DFT (PBEsol) predicts that Cs2SrMnI2Br4 (space group I4/mmm) (remark: doubtful: the cell and its end members may not have kept one structure) has an alloy formation enthalpy from the Fm-3m parent compounds Cs2SrMnBr6 and Cs2SrMnI6 of 5.094 meV/atom.